r²SCAN predicts that Sc$_{2}$Ir$_{3}$PtSi$_{4}$ [P$\bar{4}$m2] has a ΔE$_{f}$ of -1.03 eV per atom.

r²SCAN predicts that CaPdZnSi$_{2}$ [I$\bar{4}$m2] has a ΔE$_{f}$ of -0.61 eV per atom.

r²SCAN predicts that Ca$_{2}$MgZn$_{2}$ [Immm] has a ΔE$_{f}$ of -0.22 eV per atom.

r²SCAN gives TaNi$_{4}$P$_{2}$ [P4$_{2}$/mnm] a ΔE$_{f}$ of -0.60 eV per atom.

r²SCAN predicts that Li$_{6}$CaCeO$_{6}$ [P$\bar{3}$1c] has a ΔE$_{f}$ of -2.49 eV per atom.

r²SCAN gives Mg$_{2}$IrPd [Fm$\bar{3}$m] a ΔE$_{f}$ of -0.52 eV per atom.

r2SCAN+rVV10 predicts that Cs$_{3}$PbNp$_{3}$S$_{8}$ [R$\bar{3}$m] has a ΔE$_{f}$ of -1.67 eV per atom.

r²SCAN predicts that LaRh$_{2}$AsP [P4/nmm] has a ΔE$_{f}$ of -1.18 eV per atom.

r2SCAN+U gives Sr$_{3}$Fe$_{2}$TeO$_{9}$ [P$\bar{3}$m1] a ΔE$_{f}$ of -2.35 eV per atom.

r²SCAN gives CoPt2 [P-3m1] a ΔE$_{f}$ of -0.11 eV per atom.

r²SCAN predicts that ordered LiGe$_{0.5}$Si$_{0.5}$Se$_{2}$ [Pmn2$_{1}$] has a ΔE$_{f}$ of -0.79 eV per atom.

r²SCAN predicts that NiAlSi [Pnma] has a ΔE$_{f}$ of -0.50 eV per atom.

r²SCAN gives Sc$_{4}$SbN$_{3}$ [P6$_{3}$/mmc] a ΔE$_{f}$ of -1.79 eV per atom.

r2SCAN+U+rVV10 predicts that CsPb3Cu4Cl12 [R32] has a ΔE$_{f}$ of -1.08 eV per atom.

r²SCAN predicts that Zr$_{6}$RuAs$_{2}$ [P$\bar{6}$2m] has a ΔE$_{f}$ of -0.82 eV per atom.

r²SCAN gives Ca$_{3}$PdZn$_{2}$ [Pnma] a ΔE$_{f}$ of -0.42 eV per atom.

r2SCAN+U gives CaMg$_{14}$MnO$_{16}$ [Pmmm] a ΔE$_{f}$ of -2.95 eV per atom.

r2SCAN+rVV10 gives AgReCl$_{4}$ [P$\bar{1}$] a ΔE$_{f}$ of -0.80 eV per atom.

r²SCAN gives Mg$_{5}$IrAu [P4/mmm] a ΔE$_{f}$ of -0.37 eV per atom.

r2SCAN+rVV10 predicts that KZnPdCl$_{6}$ [C2] has a ΔE$_{f}$ of -1.26 eV per atom.

r²SCAN predicts that Ag$_{2}$TiSnS$_{4}$ [Pmn2$_{1}$] has a ΔE$_{f}$ of -0.68 eV per atom.

r2SCAN+rVV10 gives Pb2SnGeS5 [Cmc21] a ΔE$_{f}$ of -0.52 eV per atom.

r2SCAN+rVV10 gives C4H9Cl2N3Pt [C2/c] a ΔE$_{f}$ of -0.33 eV per atom.

r2SCAN+rVV10 gives Rb$_{2}$NaBi [P6$_{3}$/mmc] a ΔE$_{f}$ of -0.51 eV per atom.